First-principles data

compound; space group; method; remark; net magnetic moment [μB/atom]
Cr3AsS7; R3; DFT (r2SCAN); -; 0.82
EuNiCu; Imma; DFT (r2SCAN); -; 2.35
TiAlSi2; I4/mmm; DFT (PBE); -; 0.00
Ca2CuZn2P3; P3m1; r²SCAN+rVV10; -; 0.00
SnP2Se3S3; R3; HSE06+D3; -; 0.00
ilmenite-type ZnGeO3; R-3; DFT (r2SCAN); -; 0.00
VGa3; C2/m; DFT (r2SCAN); -; 0.00
Mn2Be3Ga; R-3m; DFT (LDA); -; 0.47
cesium tetrafluoroarsenate(III) (CsAsF4); P2_1; DFT (r2SCAN); -; 0.00
Ti3CoB2; Amm2; DFT (PBE); -; 0.05
TlMo6Se6S2; R-3; DFT (r2SCAN); the magnetic order is undecided; 0.05
Tb2SnS5; Pbam; DFT (PBE); 4f moments left out; 0.00
Na5Fe4O9; C2/m; r²SCAN+U; -; 0.06
Fe3Ni; P4/mbm; DFT (r2SCAN); -; 2.27
EuMgF4; Cmc21; DFT (r2SCAN); the magnetic order is undecided; 1.17
Na2LiPt3; R-3m; DFT (PBE); -; 0.00